First-principles data

ScGaO3 (R32) by MACE-MPA-0 (machine-learned potential) => elastic stiffness c44 68.33 GPa, ν (Hill average) 0.311, longitudinal acoustic velocity (polycrystalline average) 7.535 km s⁻¹, v$_t$ (polycrystal) 3.942 km s⁻¹, θ$_D$ from elastic constants 590.5 K
AuNiSn$_2$ (P3m1, no. 156) by SevenNet-l3i5 (machine-learned potential) => incompressibility 90 GPa
InAl$_2$P$_2$As (P3m1, no. 156) by PBE+D3(BJ) => orientationally averaged effective hole mass (harmonic average) 0.220 mₑ
LiNiO$_2$ (P4/mmm, no. 123), biaxially strained by -0.75% in the (110) plane by PBE => cell parameter a 2.896 angstrom, c-axis lattice parameter 3.808 angstrom, ρ$_{calc}$ 5.078 g/cc, mean distance to the closest neighbouring atom 1.904 angstrom, shortest bond length from Li to its first coordination sphere 1.904 angstrom, longest Li–neighbour distance in the first coordination sphere 2.062 angstrom; vs observed: unstrained LiNiO2 (layered, R-3m): density 4.8 g/cm³ (theoretical (crystallographic) density)